Simulation summary

Crystal, Space group, Functional, Lowest Γ-point phonon frequency excluding acoustic modes (imaginary reported as negative) [cm⁻¹]
Co3Ru3MoTi, #99, PET-OMat-S (machine-learned potential), 123.4
TiWS2Se2, #160, rVV10, 23.28